Calculated properties

1. trigonal ordered Mg₀.₅Cd₀.₅S (space group P3m1), +2% biaxial strain in the (10-10) plane, other dimensions held: B3PW91 theoretical minimum direct band gap 3.179 eV
2. monoclinic AlGa₆N₂As₅ (space group Cm): HSE06 hybrid DFT theoretical minimum direct band gap 0.864 eV
3. hexagonal tungsten disulfide (space group P-6m2), at 1.5 GPa: LDA+SOC theoretical minimum direct band gap 1.697 eV [expt.: WS2 (phase not stated) at ambient pressure: smallest direct gap 2.06 eV (77 K, A exciton transition energy, exciton binding not added)]
4. BaSrMg4O6 (space group C2/m): GW (G0W0 from HSE06) theoretical minimum direct band gap 4.722 eV
5. Sr4Zr3HfO12 (space group P4/mmm), at 2 GPa: HSEsol theoretical minimum direct band gap 5.255 eV
6. tetragonal SnZrSe₂S₂ (space group P-4), +2.4% biaxial strain in the (110) plane: HSE06@PBE theoretical minimum direct band gap 1.992 eV
7. rhombohedral InScMgSiO₆ (space group R3), on the lattice of MgAlInSiO6: mBJ theoretical minimum direct band gap 5.902 eV
8. tetragonal MnNa₂SiSe₄ (space group P-4), +0.5% biaxial strain in the (100) plane: GW (G0W0 from r2SCAN) theoretical minimum direct band gap 3.173 eV
9. BiTlF6 (space group Fm-3m), +2.4% uniaxial strain along [001], other dimensions held: HSE06 hybrid DFT theoretical minimum direct band gap 4.287 eV, directionally averaged hole effective mass (harmonic mean) 0.695 m₀, ΔE vs. the undeformed cell 5.944 meV per atom, uniaxial stress (+ tensile, − compressive) 3.935 GPa
10. trigonal GaAl₂P₃ (gallium aluminum phosphide) (space group P3m1), +1.6% uniaxial strain along [0001]: PBEsol+D3(BJ) theoretical minimum direct band gap 2.163 eV
11. orthorhombic scandium tantalate (space group Cmmm), -2% uniaxial strain along [010]: DFT (PBEsol) theoretical minimum direct band gap 2.538 eV
12. InNbO4 (space group P2/c): WC theoretical minimum direct band gap 3.425 eV